Calculated properties

## Ba2ZrPbO6 (Fm-3m)
optB88-vdW results
volume: 16 Å³ per atom

## zeta-Mn₂N, +2.4% uniaxial deformation along [001]
DFT (PBE) results
a-axis lattice constant: 4.359 Å
lattice parameter b: 5.508 Å
c: 4.932 Å
volumetric mass density: 6.949 g/cm³
mean distance to the closest neighbouring atom: 1.926 Å
smallest first-neighbour distance of manganese: 1.926 Å
observed: unstrained Mn2N (phase not stated): density = 6.51 g/cm³ (X-ray)